Simulation summary

crystal	space group	case	method	remark	nearest-neighbour Zn–P distance, charge state 0 [angstrom]
GaAl3P4	P-43m	interstitial Zn, an ordered alloy	HSE06 hybrid DFT	the guest may have taken a host atom's site	2.25